DFT results

PBEsol run on TiN(100), clean surface, band of the antisymmetric Hf-Cl stretch of Cl bonded to Hf and Ti (one mode per cell) at the reacting site after the step HfCl4 → HfCl3* + Cl*, cell covering 1.2 square nanometres (remark: the product may have lower forms) finished: average bond length for the stretching mode = 2.371 Å
LAK on r2SCAN geometries run on a-In-Zn-O (cation ratio In:Zn = 1:3), O atom (bonded to 4 Zn; 3.03 Å from the defect) at an O vacancy holding one H (charge +1; as H on metal; the missing O was bonded to 1 In and 3 Zn; nearest metals Zn at 2.0 Å, Zn at 2.1 Å, In at 2.4 Å, Zn at 2.8 Å and Zn at 3.4 Å) (remark: such values missed their lab check; a learned potential made the glass) finished: C_Q (e²qQ/h) of ¹⁷O = -1.39 MHz
ωB97X-D3(BJ) run on gas-phase protolytic ligand exchange between HfCl₄ and (CH₃)₂NNH₂ forming Hf(CH₃N(CH₃)NH)Cl₃ and HCl finished: length of the new hafnium–nitrogen bond in the first reaction product = 2.00 Å, MBO(Hf–N) for the new bond in the first product = 1.40, Hirshfeld partial charge on the Hf atom of the first product = 0.62 e, d(H–Cl) of the new bond in the second product = 1.28 Å, second-product Mayer bond order for the newly created H–Cl bond = 0.99
ωB97M-V/SMD//B3LYP-D4 run on acetic acid-induced Ga–As scission in Ga(OH)₂(H₂O)-AsH₂ (a cluster mimicking GaAs) in aqueous medium, 3 additional explicit H₂O, etchant at 1 mol L⁻¹, path starting with binding of the new group at the metal center (remark: this method missed its lab check; the metal has fewer neighbors than in many solids, so may react far more easily than its film; the metal may hold too few waters; ωB97M-V's barriers on metals are below measured ones) finished: contribution of the gas-phase electronic energy to Δ‡G at T = 25 °C = 104.1 kJ mol⁻¹, continuum solvation contribution to ΔG‡ at 25 °C = -13.8 kJ mol⁻¹, zero-point correction to the Gibbs free energy barrier at 25 °C = -15.1 kJ mol⁻¹, thermal enthalpy contribution to the Gibbs free energy of activation at 25 °C = -2.0 kJ mol⁻¹, entropy term (-TΔS) of the free energy barrier at 25 °C = 4.2 kJ mol⁻¹
r2SCAN+rVV10//rev-vdW-DF2 run on Ru(C2H5)Cp(CO)2_ads → Ru(CH3CH)Cp(CO)2_ads + H_ads on Ru(10-15) precovered with 4.1 nm⁻² C₂H₅, 1.69 nm² of surface per periodic cell (remark: the same calculation in rev-vdW-DF2 missed its lab check on clean surfaces' barriers) finished: forward activation barrier from the adsorbed reactant = 0.05 eV
HSE06 run on interstitial oxygen close to the interface between Al₂SiO₅ and GaN(0001), 4.6 Å into a-Al₂SiO₅ from interface 2, N-face GaN(000-1)/a-Al₂SiO₅, bonded to 2 Al + 1 O for q = 0, to 2 Al for q = -2 (remark: one site in one model; a metastable level; includes a wider rearrangement of the stack; the defect moves or rebonds away from this site; its depth differs with its charge; this method missed its lab check) finished: defect transition level (-1/-2) above EV of GaN = 0.94 eV, distance below the GaN CBM of the Fermi level at which charge states -1 and -2 have equal formation energy = 2.27 eV, -1/-2 trap level above the valence band edge of amorphous Al₂SiO₅ = 1.82 eV, depth of the (-1/-2) defect level below the conduction band edge of amorphous Al₂SiO₅ = 3.89 eV
r2SCAN on HSE06 geometries run on HfO₂ (hafnia) (No. 29), In on the Hf site, charge +1, spin 1, about C1 symmetry, nucleus: O with 3 Hf at 2.06 to 2.15 Å, 2.73 Å from the atom with the most spin (remark: a lower, rearranged state exists; the electron may be partly the host's own; in a test radical the isotropic part was over 25% off the all-electron value) finished: ¹⁷O isotropic hyperfine coupling constant = -4.75 MHz, A_dip(¹⁷O) (A∥ = A_iso + 2A_dip) = -5.32 MHz
r2SCAN+rVV10 run on SiHMe3 adsorbed on bare In0.5Ga0.5As(110), coverage 0.69 per nm², intact (remark: this method missed its lab check; the alloy is an ordered stand-in) finished: electronic adsorption energy ΔE_ads, exothermic negative = -0.68 eV
harmonic transition-state theory on optB88-vdW//rev-vdW-DF2 run on reaction Hhfac* → hfac* + H* on Al/Cu-terminated η2-CuAl(001) (axes b < c < a), Hhfac: hexafluoroacetylacetone (enol), hfac: hexafluoroacetylacetonate (remark: the same calculation in rev-vdW-DF2 missed its lab check on barriers; the surface itself rearranges) finished: log10 kf(200 °C) in s⁻¹ = 8.1, log10 kf(300 °C) in s⁻¹ = 9.0, log10 kf(400 °C) in s⁻¹ = 9.6, log10 of the site-normalized backward rate constant in s⁻¹ at unit coverages, 300 °C = 3.2, log10 of the reaction probability per gas-surface collision at 300 °C = 0.0
HISS run on beta-silicon nitride (No. 176), Hf–vacancy complex (Hf_{Si}–V_{N}), N sublattice position coordinated by 3 Si atoms, mean separation 1.73 Å, total spin magnetization 0 μB (charge state +3), 1 μB (charge state +2), metastable state of the +2 defect (remark: one charge is never the lowest (negative U); this method missed its lab check) finished: transition level ε(+3/+2) measured from the VBM = 0.78 eV, transition level ε(+3/+2) measured down from the CBM = 5.84 eV
harmonic transition-state theory on optB88-vdW//rev-vdW-DF2 run on reaction Rh(EtCp)(cod)* → Rh(cod)* + (EtCp)* on Rh(211) precovered with 1.1 (EtCp) per nm², 1.78 nm² cell, cod: 1,5-cyclooctadiene (remark: the same calculation in rev-vdW-DF2 missed its lab check on clean surfaces' barriers; an adsorbate's ring lies on the surface, and has nearly left its metal; may be too fast, as any rise to the separated fragments isn't counted) finished: log10 kf(200 °C) in s⁻¹ = 9.8, log10 kf(300 °C) in s⁻¹ = 10.3, log10 kf(400 °C) in s⁻¹ = 10.7
transition-state theory on PBEsol run on chromium adatom on palladium (100) (remark: the same calculation in r2SCAN+rVV10 missed its lab check on barriers) finished: hopping rate per path in the easiest direction at 25 °C = 0.0051 s⁻¹, hopping rate per path in the easiest direction at 100 °C = 5.1 s⁻¹, hopping rate per path in the easiest direction at 250 °C = 13000 s⁻¹, hopping rate per path in the easiest direction at 400 °C = 1.1e+06 s⁻¹
ωB97M-V/SMD//B3LYP-D4 run on the aqueous cleavage of the Si-Si bond of Si(OH)3-Si(GeH3)3 (a cluster model of SiGe) by HF, 3 further explicit waters, etchant at 1 mol/L, associative path (remark: this method missed its lab check) finished: reactant complex (RC) electronic energy relative to infinitely separated reactants = -42.4 kJ mol⁻¹, electronic energy change from the isolated reactants to the first TS (silicon–fluorine bond formation and hydrogen transfer) = -14.5 kJ mol⁻¹, relative electronic energy of the first intermediate (adduct, separated reactants = 0) = -33.8 kJ mol⁻¹, electronic energy change from the separated reactants to the second transition state, in which the Si–Si bond is cleaved = -9.0 kJ mol⁻¹, electronic energy of IM2 (bond cleaved, new group attached to the centre) with respect to the isolated reactants = -25.1 kJ mol⁻¹, ΔEel for separated reactants → TS3 (3 H transferred) = -3.1 kJ mol⁻¹
B3LYP-D4/C-PCM run on solute SiF₃-CH₂Si(OH)₃ in liquid H2O, unreacted, with the bond to be attacked shown as a dash finished: Si-C bond distance (bond to the leaving group) = 1.814 Å
rev-vdW-DF2 run on clean rutile TiO₂(110) slab, ordered monolayer of the carboxylic acid C13H23F3O2 (R-COOH → RCOO* + H*, R = 12,12,12-trifluorododecyl, H* on a surface anion), 3-molecule cell, 3.92 molecules/nm² (remark: this kind of calculation missed its lab check; sensitive to the slab's thickness; such changes were mostly too negative; not every molecule is bonded to the surface; protons moved, so the layer isn't quite the equation's product) finished: ΔΦ (vacuum level shift, no band bending) = -0.64 eV
r2SCAN ΔSCF on HSE06 geometries run on Si(001)/SiO₂/ZrO₂ stack, added O atom (bonded to 3 Zr at 2.03 to 2.30 Å; 3.2 Å into the amorphous ZrO2 from the SiO2/ZrO2 interface nearest the channel's lower face) at interstitial O (charge -2; 3.2 Å into the amorphous ZrO2 from the SiO2/ZrO2 interface nearest the channel's lower face) in a stack (remark: atoms' shifts narrowly missed their lab check; one small model of the interface; includes a wider rearrangement of the stack; includes this model's interface dipole) finished: O 1s XPS chemical shift from the mean line inside the amorphous SiO₂ on the top face of the channel in the defect-free stack = -2.04 eV
DD-RSH-CAM run on corundum-type gallium(III) oxide, interstitial Pt atom (remark: a lower state may be missing; spin-orbit coupling matters here, and is left out; less sure for a partly filled d or f shell; a charge may not be stable; the host's gap may be too wide; this method missed its lab check) finished: transition level ε(+3/+2) measured from the VBM = 3.50 eV, transition level ε(+3/+2) measured down from the CBM = 2.39 eV
LAK on r2SCAN geometries run on I-doped wurtzite CdSe (P6₃mc) with I on 1.39% of the Se sites (2.4×10²⁰ cm⁻³), periodically arranged neutral impurities, cell dimensions from r2SCAN+rVV10 for the undoped crystal, no spin-orbit interaction (remark: not checked against measurements) finished: number of free electrons donated by each dopant atom = 1
DD-r2SCAN run on cubic boron arsenide, Si–vacancy complex (Si_{B}–V_{B}), ground-state configuration in each charge state (remark: the spin is unsure; not checked against measurements) finished: defect relaxation volume for q = 0 = 11.5 Å^3, (dE_f/dε_∥)_min over orientations, (001) biaxial strain, tension positive, q = 0 = -202 meV/%, maximum dE_f/dε over defect orientations for biaxial tensile strain in the (001) plane, charge state 0 = -77 meV/%, lowest slope of formation energy vs. tensile strain among defect orientations, uniaxial stress along [110], charge 0 = -114 meV/%, strain derivative of the defect formation energy for uniaxial stress along [110] (tensile strain positive), charge state 0, maximum over defect orientations = -36 meV/%
PBEsol run on O diffusion along the Σ5 (001) twist grain boundary in bcc W (remark: the same calculation in r2SCAN missed its lab check) finished: segregation energy referenced to the solute's lowest-energy site in bulk W (negative values favor segregation) = -3.10 eV
r2SCAN+rVV10 run on clean (0001) surface of cobalt, surface Co atom (bonded to 9 Co, and to Si of the adsorbate; level with the adsorbate-free surface's top heavy atom) beside reacted SiMe3(NHSiMe3) (split into C5H16NSi2 (on Co) and CH3 (on Co)), coverage = 0.68/nm2 (remark: other products may be lower) finished: d_min(Co–Co) = 2.39 Å, upper end of the Co–Co bond-length range = 2.50 Å, Co(surface)-Si(adsorbate) bond distance = 2.31 Å
r2SCAN on HSE06 geometries run on zinc-blende gallium phosphide, Zn–Zn complex (Zn_{Ga}–Zn_{Ga}), charge -1, spin 1/2, about C2v symmetry, nucleus: P with 4 Ga at 2.36 to 2.38 Å, 7.7 Å from the atom with the most spin, mean of 2 alike (remark: probably depends on the cell's size) finished: atomic spin population (Voronoi partitioning) = 0.026 electrons
r2SCAN run on AlN, layered hexagonal, buckling suppressed by constraint, cation-site dopants Be (8.33%) and Zr (8.33%), cell and ions relaxed to zero stress, single Al₄₀Be₄Zr₄N₄₈ SQS cell (remark: not checked against measurements) finished: cell parameter a = 3.304 Å, cell parameter c = 4.253 Å
HSE06 ΔSCF on r2SCAN+rVV10 geometries run on surface-hydroxylated m-ZrO₂(-111) (4.5 OH_br/nm²), surface O atom (bonded to H and Zr, and to Hf of the adsorbate; 0.2 Å above the adsorbate-free surface's top heavy atom) beside intact adsorbed Hf(MeCp)2Me(OMe), coverage = 0.75/nm2 (remark: its lab check passed, but had no case like this) finished: BE(O 1s) relative to E_vac of the surface prior to adsorption (single-line experimental calibration) = 535.79 eV, O 1s binding energy shift relative to the substrate peak = 1.15 eV